* gas-phase ligand exchange Rh(CH2CHCHCH2)Cp + AlCl3 → Rh(CH2CHCHCH2)Cl + AlCpCl2: CCSD(T)//ωB97X-D3(BJ) (remark: not checked against measurements) enthalpy of reaction at 298 K 172.4 kJ/mol
* zinc-blende indium(III) phosphide, S-for-P substitution, charge +1, no free-carrier scattering, 1e20 defects/cm³: HSE06 (partly with r2SCAN force constants) + T-matrix and Boltzmann transport (remark: the same calculation in r2SCAN missed its lab check on dopants that give free carriers; the defect's scattering is probably a little low) average phonon-defect scattering rate at 0.5 THz 0.0027 ns⁻¹, average phonon-defect scattering rate at 1 THz 0.091 ns⁻¹, average phonon-defect scattering rate at 1.5 THz 2.0 ns⁻¹, average phonon-defect scattering rate at 2 THz 12 ns⁻¹, average phonon-defect scattering rate at 3 THz 4.1 ns⁻¹
* amorphous indium-zinc oxide (1:2 In:Zn), Zn atom (bonded to 5 O; 3.51 Å from the defect) at interstitial H (charge +1; as a hydroxyl; nearest metals Zn at 2.5 Å, In at 2.5 Å, In at 2.7 Å, In at 2.7 Å and In at 2.8 Å): HSE06 on r2SCAN geometries (remark: such values missed their lab check; a learned potential made the glass) QCC C_Q for Zn-67 8.0 MHz
* amorphous SiOₓ (x = 1.5) containing one interstitial Ru atom, charge 0, mean over cells: r2SCAN+rVV10 on r2SCAN geometries (remark: not checked against measurements; the glass is a bond-switching model; an electronic state is unsure; may be too low, as a lower state was found) energy barrier to migrate 10 Å from the most stable site 4.39 eV
* ligand-exchange pathway from SiH2Cl2 + AlCl3 to SiHCl3 + AlHCl2 in the gas phase: PBE0-D3(BJ)//ωB97X-D3(BJ) (remark: not checked against measurements) enthalpy of reaction at 298 K 50.3 kJ/mol
* bare (001) face of TiSi2 in the C54 structure (Strukturbericht notation), reaction [C4H9S]* + MoCl5 → Cl* + [C4H9S]MoCl4 at a full inhibitor layer of butanethiol (bound by BuSH → C4H9S* + H*; 5.1 per nm²), less one molecule per cell,, 1.57 nm² cell, gas at 10 Pa: transition-state theory on optB88-vdW//r2SCAN+rVV10 (remark: not checked against measurements; no saddle was found; the products lie above the transition state; the slab has a lower form; with estimated vibrations) lg of the reactive collision probability at the surface at 400 °C -2.1
* hydroxylated monoclinic ZrO2(-111) facet bearing 4.5 bridging OH groups per square nanometer, bis(ethylcyclopentadienyl)ruthenium adsorbed on a full inhibitor layer of butylphosphonic acid (bound by BuPO3H2 + OH* → PC4H10O3* + H2O; 4.5 per nm²), 1.33 nm² cell: r2SCAN+rVV10 (remark: not checked against measurements; the reference layer relaxed to a lower form) energy change on adsorption of the intact molecule (negative if bound) -0.81 eV
* D019 MoIr3, (11-20) top surface, current along [0001], single crystal with fully diffuse surfaces: r2SCAN + a Boltzmann size-effect model (remark: not checked against measurements; its bulk resistivity comes from a calculation that missed its lab check) thin-film resistivity at 295 K and 5 nm thickness 20.3 μΩ·cm, thin-film resistivity at 295 K and 10 nm thickness 17.4 μΩ·cm, thin-film resistivity at 295 K and 20 nm thickness 15.9 μΩ·cm